Calculated properties

At the rSCAN level, monoclinic TiSiGe [No. 6] (remark: doubtful: it includes the strain energy of another functional's geometry) shows a mixing energy relative to TiSi2 and TiGe2 in the Cmcm structure of 23.33 meV/atom.